Simulation summary

Within DFT (PBEsol), Mg7In in C2/m is found to have a density of states within about 0.4 eV of the Fermi energy of 0.419 states/eV per atom.
$\mathrm{Al_{Sn}}$ (site 1 of 2) in trigonal HfSn$_{2}$Pt$_{2}$S$_{10}$ in P3m1, #156 (sublattice concentration 1/6) was studied in r²SCAN+rVV10, where its substitutional energy equals -0.87 eV.
$\mathrm{Pb_{Al}}$ (site 3 of 4) in trigonal GaAlP$_{2}$ in P3m1, #156 (sublattice concentration 1/16) was studied in r2SCAN meta-GGA, where its a-axis lattice constant equals 3.871 angstrom, its unit-cell edge length c equals 25.50 angstrom, its avg. dopant–NN distance (4 neighbors) equals 2.631 angstrom and its relative change in volume per atom equals 1.284 %.
Within PET-OMat-S (machine-learned potential), monoclinic Ni$_{8}$Cu$_{3}$ in C2/m, #12 is found to have a heat of formation of 0.03 eV per atom.
Within DFT (PBEsol), $\mathrm{Ge_{Co}}$[0] in rhombohedral Fe$_{6}$CoGe in R$\bar{3}$m, #166 (32-site supercell) is found to have a density of states within about 0.4 eV of the Fermi energy of 0.850 states/eV per atom, a spin polarization near the Fermi level of -19.88 % and a largest single-site spin moment (m$_{max}$) of 2.445 Bohr magnetons.
Within SevenNet-l3i5 (machine-learned potential), tetragonal NbMoSn$_{4}$ in I4/mcm, #140 is found to have an elastic constant C$_{44}$ of 12.14 GPa and a Hill-averaged Poisson ratio of 0.384.
Within optPBE-vdW, a rhombohedral YScAsTe(11$\bar{2}$0) slab in R3m, #160 (d$_{slab}$ = 4.0 Å) is found to have a vacuum work function of 4.12 eV.
a tetragonal IrCuZnGa(100) slab in I$\bar{4}$m2, #119 (d$_{slab}$ = 9.5 Å) was studied in MACE-MPA-0 (machine-learned potential), where its E$_{surf}$ equals 1.26 J/m2.
$\mathrm{V_{O}}$[0] (site 4 of 4) in monoclinic Hf$_{3}$GeO$_{8}$ in P2/m, #10 (24-atom cell, μ$_{i}$ = μ$_{i}$(pure element)) was studied in MS-PBEl (remark: doubtful: it includes the strain energy of another functional's geometry), where its formation enthalpy equals 6.85 eV.
A neutral Mn-on-Cu antisite in SrCuMnTe3 in P21/m (24-atom cell) was studied in DFT-LDA, where its density of states within about 0.4 eV of the Fermi energy equals 0.469 states/eV per atom, its spin polarization near the Fermi level equals 55.30 %, its total magnetization of the cell equals 22 Bohr magnetons and its largest single-site spin moment (m$_{max}$) equals 4.003 Bohr magnetons.
$\mathrm{V_{Ag}}$[0] in tetragonal Sr$_{2}$AgZn in P4/mmm, #123 (32-site supercell) was studied in DFT (PBEsol), where its density of states within about 0.4 eV of the Fermi energy equals 0.735 states/eV per atom.
Within r2SCAN meta-GGA, $\mathrm{N_{O}}$ (4-fold site) in tetragonal La$_{2}$Nb$_{2}$O$_{5}$S$_{2}$ in I4/mmm, #139 (20% N-doped) is found to have a density of states within about 0.4 eV of the Fermi energy of 0.252 states/eV per atom.
Within DFT (PBEsol), the (100) surface of Ba2HgAsSb in P21/m (15.3 Å film) is found to have an E$_{surf}$ of 0.31 J/m2.
$\mathrm{Sr_{Ta}}$ in fergusonite yttrium tantalate in C2/c, #15 (sublattice concentration 1/4) was studied in mBJ, where its total magnetization of the cell equals 1 Bohr magnetons and its largest single-site spin moment (m$_{max}$) equals 0.701 Bohr magnetons.
Within optB88-vdW, trigonal VMoC in P3m1, #156 (remark: doubtful: it includes the strain energy of another functional's geometry) is found to have a heat of formation of -0.39 eV per atom.
a tetragonal Zr$_{2}$Ti$_{2}$CrN$_{5}$(110) slab in I4mm, #107 (d$_{slab}$ = 8.7 Å) was studied in DFT (PBEsol) (remark: not the ground state), where its density of states within about 0.2 eV of the Fermi energy equals 0.358 states/eV per atom, its spin polarization near the Fermi level equals -11.01 % and its largest single-site spin moment (m$_{max}$) equals 2.583 Bohr magnetons.
A neutral Mo-on-Al antisite in Ti3MoAl2 in P-3m1 (54-atom cell) was studied in DFT-LDA, where its density of states within about 0.4 eV of the Fermi energy equals 0.603 states/eV per atom.
The (010) surface of HfNiGe in Pnma (5.7 Å film) was studied in PET-OMat-S (machine-learned potential), where its E$_{surf}$ equals 1.96 J/m2.
Within HSE06 hybrid DFT, ZrNbO4F in C2/m is found to have a V/N of 18.3 Å³/atom.
$\mathrm{Vac_{S}}$[0] (site 5 of 5) in trigonal W$_{3}$VS$_{5}$Se$_{3}$ in P3m1, #156 (36-site supercell) was studied in PBEsol+DMFT, where its maximum long-time d-shell magnetic moment in the paramagnetic phase equals 0.513 Bohr magnetons and its largest unscreened (instantaneous) d-shell local moment equals 1.841 Bohr magnetons.
a monoclinic Zr$_{2}$Ti$_{3}$Ni$_{2}$(110) slab in C2/m, #12 (d$_{slab}$ = 14.3 Å) was studied in vdW-DF3-opt2, where its density of states within about 0.2 eV of the Fermi energy equals 1.309 states/eV per atom.
monoclinic GaIn$_{3}$Sb$_{2}$PAs in Pm, #6 was studied in r2SCAN meta-GGA, where its V/N equals 29.5 Å³/atom.
$\mathrm{Mn_{Fe}}$ (site 2 of 4) in hexagonal Fe$_{7}$Co in P$\bar{6}$m2, #187 (14.3% Mn-doped) was studied in r²SCAN+rVV10 (remark: doubtful: the cells may be in different spin or electronic states, so their differences needn't come from the stated change), where its density of states within about 0.4 eV of the Fermi energy equals 1.284 states/eV per atom.
a tetragonal Hf$_{3}$Fe$_{2}$In(101) slab in P4/mmm, #123 (d$_{slab}$ = 11.7 Å) was studied in vdW-DF-cx (remark: doubtful: it includes the strain energy of another functional's geometry), where its E$_{surf}$ equals 2.41 J/m2.